dissociation of adsorbed SiH₂N(CH₃)₂ into adsorbed N(CH₃)₂ and SiH₂ on Si-terminated hexagonal MoSi₂(101̄1) | rev-vdW-DF2 (remark: not checked against measurements; the surface itself rearranges) | ΔEr (each adsorbed species calculated separately): -0.05 eV
saturated AlN(101̄0) with one Al–NH₂ bond per topmost Al and one N–H bond per topmost N, gain peak (mostly the antisymmetric N-C stretch of CH3 bonded to N) in the infrared difference spectrum (after less before, reacting groups only, field normal to the surface, 20 cm-1 line width) of the step N-H* + Hf(NMe2)4 → N-Hf(NMe2)3* + HNMe2, supercell cross-section 0.9 nm² | r2SCAN+rVV10 (remark: noisy force constants; the product may have lower forms) | harm. freq.: 1163 cm⁻¹
bare tetragonal SrTiO3(001), SrO-ended, surface O atom (bonded to Ti and 4 Sr; level with the surface's top heavy atom; one of 8 alike) | PBEsol ΔSCF on r2SCAN+rVV10 geometries (remark: its lab check passed, but had no case like this; the real surface's full reconstruction is left out) | O 1s BE (vs. E_vac, one-point calibration to experiment): 531.88 eV | O 1s core-level shift with respect to the substrate line: 0.13 eV
α-cristobalite SiO2(101) with 4.9 single silanols per nm², reaction O-SiH(NMe2)2* + OH → O-Si(NMe2)2* + H2O (hydrogen abstraction by a radical; following O-H* + SiH(NMe2)3 → O-SiH(NMe2)2* + HNMe2; the grafted Si is bonded to one O of the surface), 1.63 nm² cell | HSE06-D3(BJ)//r2SCAN+rVV10 with a ωB97M-V cluster correction (remark: not checked against measurements) | energy of the separated products relative to the separated reactants: -0.99 eV | pre-desorption reaction energy E_rxn (vs. separated reactants): -1.16 eV | desorption energy of the gas-phase product: 0.18 eV
bare Ru(0001), reaction SiMe3Cl → C3H8ClSi* + H* (by C-H scission; SiMe3Cl = chlorotrimethylsilane), 1.01 nm² cell | r2SCAN+rVV10 | dTS(C–H) of the bond cleaved in the reaction: 1.49 Å | lower limit of the transition-state imaginary frequency: 992 cm⁻¹ | zero-point vibrational energy (ZPVE) correction to the transition-state energy vs separated reactants: -0.18 eV
bare W(110) surface, SiH3(NSi2H6) adsorbed on a full inhibitor layer of aniline (bound by aniline → C6H6N* + ½ H2; 2.0 per nm²), less one molecule per cell,, 1.48 nm² surface unit cell, gas-phase pressure of 10 Pa | transition-state theory on rev-vdW-DF2//r2SCAN+rVV10 (remark: not checked against measurements; with estimated vibrations) | log10(θ) at adsorption-desorption equilibrium for the intact molecule, 250 °C, reactions ignored: 0.0
gas-phase reaction Ti(CH3CH(CH3)O)4 → Ti(CH3CH(CH3)O)3(CH3) + CH3CHO | RPBE//PBE0-D3(BJ) (remark: not checked against measurements) | ΔHr(T = 298 K): 136.2 kJ/mol
O₃* → O₂* + O* on Rh(111) precovered with 9.9 O/nm², cell cross-section 1.01 nm^2 | RPBE//rev-vdW-DF2 (remark: the layer rearranges into a higher form than its reference, and a lower one may exist; the saddle has no imaginary mode on a rigid slab; the search may have missed a lower arrangement of the layer) | reverse reaction barrier with respect to separately adsorbed products: 1.25 eV
H adsorbed on clean TiN(100), coverage 22.4 nm⁻², 0.71 nm^2 surface supercell | r2SCAN+rVV10 (remark: a rebuilt layer, which a real surface needn't reach; from a provisional projection) | mean ICOHP of the intact Ti–N back bonds before modification, for surface Ti bonded to 1 H of the added atoms: -3.28 eV | final-state average ICOHP of the unbroken back bonds to N of surface Ti atoms having 1 added H neighbours: -3.25 eV
diamond cubic Si (Fd3̄m), B_Si-Liᵢ, charge 0, C3v symmetry, local vibrational mode: the 2nd highest of 2, 2-fold degenerate | PBEsol at r2SCAN's lattice | harmonic wavenumber for a supercell of 64 lattice sites with single-k-point sampling: 580 cm⁻¹
bare C54-TiSi2(001), MoO2Cl2 adsorbed on a full inhibitor layer of acetylacetone (enol) (bound by Hacac → C5H7O2* + H*; 2.6 per nm²), less one molecule per cell,, 1.57 nm² cell, gas at 10 Pa | transition-state theory on r2SCAN+rVV10 (remark: not checked against measurements; the slab has a lower form; with estimated vibrations) | log10(θ) at adsorption-desorption equilibrium for the intact molecule, 400 °C, reactions ignored: 0.0
InGaZnO4 (P2/m), Al on Zn's site next to a vacancy of Zn, Ga and Zn ordered in rows, charge 0, spin 1/2, about C1 symmetry, nucleus: Al with 5 O at 1.81 to 1.98 Å, part of the defect, 4.08 Å from the atom with the most spin | r2SCAN on HSE06 geometries (remark: this charge is never the stable one) | ²⁷Al quadrupolar coupling constant: 3.36 MHz | ∫(ρ↑ − ρ↓) dV over the atom's Voronoi cell: 0.000 electrons
GaSb-I, Ge_Sb, -1 charge state, excluding phonon scattering by free carriers | r2SCAN + T-matrix and Boltzmann transport (remark: this method missed its lab check on dopants that give free carriers; the defect's scattering is probably a little low) | lattice thermal conductivity (LTC) with 1 × 10^17 defects/cm^3 at room temperature: 36.2 W m⁻¹ K⁻¹ | phononic thermal conductivity at room temperature with 1 × 10¹⁸ defects per cubic centimeter: 36.2 W m⁻¹ K⁻¹ | lattice thermal conductivity at room temperature for a defect concentration of 1 × 10¹⁹ cm⁻³: 35.6 W m⁻¹ K⁻¹ | κph (T = 300 K, N_def = 1 × 10²⁰ cm⁻³): 31.2 W m⁻¹ K⁻¹ | 300 K lattice thermal conductivity at a defect density of 1E21 cm-3: 17.5 W m⁻¹ K⁻¹
interstitial H in amorphous In-Ga-Zn oxide (In:Ga:Zn = 2:3:1), mean over sites, Fermi level at the conduction band minimum, against ½H2 | DFT (r2SCAN) (remark: a learned potential made the glass; not checked against measurements) | charged-state formation energy (q = +1): -0.85 eV | formation energy of the defect with charge -1 (non-hydride configurations excluded at charge -1): 1.17 eV
gas-phase dissociation Te(iPr)2 → Te(iPr) + iPr | CCSD(T)//ωB97X-D3(BJ) (remark: not checked against measurements; a structure keeps a stray imaginary mode) | BDE at 0 K: 2.10 eV
gaseous (1,5-cyclooctadiene)dimethylplatinum (PtMe2(cod)), Pt atom (bonded to 6 C), gas phase, single molecule | RPBE ΔSCF on r2SCAN+rVV10 geometries (remark: its lab check passed, but lacked some of these elements; its calibration, in a metal, may not carry over; less sure for a transition metal in a compound) | Pt 4f7/2 BE (vs. E_vac, one-point calibration to experiment): 77.99 eV
gas-phase ion-pair formation e⁻ + GaHEt → GaH⁻ + C2H5⁺ + e⁻ | B2GP-PLYP-D3(BJ)//ωB97X-D3(BJ) (remark: not checked against measurements) | 0 K thermochemical limit for the reaction: 9.31 eV
sinoite (N₂OSi₂), Ti_Si | DD-RSH-CAM (remark: this charge state isn't settled) | minimum Ti–N interatomic distance in charge state -3: 1.99 Å | displacement of Ti from the lattice site in charge state -3: 0.49 Å
diamond-cubic Ge (Fd3̄m), Oᵢ-Oᵢ, at the measured lattice, charge 0, Cs symmetry, local vibrational mode: the highest of 4, shared by the defect's O and O | DFT (r2SCAN) | harmonic wavenumber shift Δν̃ of the doubly ¹⁸O-labeled defect relative to the ¹⁶O/¹⁶O defect: -42.2 cm⁻¹
SnO₂ (tetragonal, P42/mnm) with 6.25% P occupancy of the Sn site (1.7×10²¹ cm⁻³), periodic array of neutral dopants, at the undoped r2SCAN lattice, site symmetry mmm | DFT (r2SCAN) (remark: not checked against measurements) | average first-shell distance around phosphorus: 1.790 Å | smallest interatomic separation between P and its nearest neighbors (NN): 1.785 Å | largest first-shell P–neighbor separation: 1.799 Å | P offset from the regular lattice position: 0.00 Å | average distance from the original host atom to its nearest neighbors before substitution: 2.064 Å
substitutional fluorine impurity (F_O) in amorphous In-Ga-Zn-O of composition In:Ga:Zn = 3:2:1, Fermi level at the conduction band edge, reference states ½F₂ and ½O₂, oxygen site with original nearest neighbors Ga (1.97 Å) and In (2.12, 2.19, 2.22 Å) | DFT (r2SCAN) (remark: a learned potential made the glass; not checked against measurements; one site in one model) | charged-state formation energy (q = +1): -1.29 eV
La-doped layered hexagonal Al₀.₇₅Sc₀.₂₅N (8.33% of cation sites, layers held flat), in-plane cell vectors of the wurtzite phase's (0001) plane scaled by 0% biaxial strain, one special quasi-random Al₃₂Sc₁₂La₄N₄₈ cell | HSE06 on r2SCAN+rVV10 geometries (remark: not checked against measurements) | E_VBM − E_VBM(wurtzite film), aligned at the anions: 0.75 eV | conduction band offset (this phase's CBM minus the wurtzite film's, aligned on the anions): -0.48 eV
amorphous InGaZnO_x (In/Ga/Zn molar ratio 4/1/1), In atom (bonded to 6 O at 2.11 to 2.42 Å), non-defective cell, melt-quench realization 4 | DFT (r2SCAN) (remark: such values missed their lab check, which had only other elements; a learned potential made the glass) | quadrupole coupling constant C_Q of ¹¹⁵In: -99 MHz | asymmetry ηQ of the quadrupole coupling tensor: 0.52
Al₂Cu (I4/mcm), Hf_Al, Δμi ≤ 0 and vacancy E_f ≥ 0 as the only bounds on the rich limits, no limits from other compounds | DFT (r2SCAN) (remark: not checked against measurements) | solution energy of Hf under Cu-rich conditions, relative to bulk Hf: -0.67 eV | solution energy of Hf under Al-rich conditions, relative to bulk Hf: -0.42 eV
AlBrCl/γ-TiAl(110) (Al-terminated) | r2SCAN+rVV10//rev-vdW-DF2 (remark: the same calculation in rev-vdW-DF2 missed its lab check; the slab's lower magnetic state isn't used) | formation energy ΔEf with respect to solid aluminum and gaseous HBr, HCl and H₂: -3.76 eV
restructured clean m-HfO₂(001) after adsorption of 8.5 HBr molecules per nm², 1.05 nm^2 surface supercell | r2SCAN+rVV10 (remark: a rebuilt layer, which a real surface needn't reach) | HOMO level of the slab's upper half relative to vacuum: -7.56 eV | conduction band minimum of the slab's upper half relative to vacuum: -3.93 eV
amorphous InGaZnO_x (In/Ga/Zn molar ratio 5/1/6), O atom (bonded to 3 In and 1 Zn; 2.61 Å from the defect) at an O vacancy holding one H (charge +1; as H on metal; the missing O was bonded to 2 In and 2 Zn; nearest metals Zn at 2.0 Å, In at 2.3 Å, Zn at 2.4 Å, In at 2.5 Å and Zn at 2.9 Å) | HSE06 on r2SCAN geometries (remark: such values missed their lab check; a learned potential made the glass; the sign means little, as η is near 1) | electric quadrupole coupling constant C_Q of the O-17 nucleus: -1.68 MHz
GeCl₄ on clean NiSi(010) (Pnma setting, b the shortest axis), undissociated, 0.89 molecules/nm² | r2SCAN+rVV10 (remark: partly dissociated, with a bond stretched by over 18%; the thin slab distorts; the surface is metastable, as it has a lower form; at best metastable, as a reacted form is lower in r2SCAN+rVV10) | Q_Bader(adsorbate), net: -1.19 e | work function change upon adsorption: 0.45 eV
Ruddlesden-Popper form of Ba₃Ti₂O₇, (001) film at +2% biaxial strain, space group Fmm2, the ideal Ruddlesden-Popper cell's axes a ≤ b | r2SCAN+rVV10 (remark: not checked against measurements) | average polar displacement of Ti along a: 0.143 Å | mean Ti polar displacement along the b axis: 0.143 Å | polar displacement parallel to c averaged over titanium sites: 0.000 Å | ionic contribution to the polarization based on formal charges: 21.1 μC/cm²
the reaction Ir(cyclo[CCHCHCHCH])(cod)* → Ir(cod)* + cyclo[CCHCHCHCH]* on Ir(211), cod: 1,5-cyclooctadiene | RPBE//rev-vdW-DF2 (remark: this method puts whole depositions too far uphill) | ΔEr (each adsorbed species calculated separately): -0.21 eV
gas-phase ion-pair dissociation e⁻ + SnH(CF₃) → Sn(CF₃)⁺ + H⁻ + e⁻ | ωB97M-V//ωB97X-D3(BJ) (remark: not checked against measurements) | 0 K thermochemical limit for the reaction: 9.52 eV
hydroxylated α-Al2O3(0001), with 15.3 bridging OH per nm², reaction O-H* + Hf(NEtMe)4 → O-Hf(NEtMe)3* + HNEtMe (first ligand exchange), 1.37 nm² cell | transition-state theory on HSE06-D3(BJ)//r2SCAN+rVV10 (remark: r2SCAN+rVV10 missed its lab check on barriers) | log k (base 10, s⁻¹) referenced to the adsorbed state, T = 100 °C: 6.9 | log k (base 10, s⁻¹) referenced to the adsorbed state, T = 200 °C: 8.1 | log k (base 10, s⁻¹) referenced to the adsorbed state, T = 300 °C: 8.9 | log k (base 10, s⁻¹) referenced to the adsorbed state, T = 400 °C: 9.5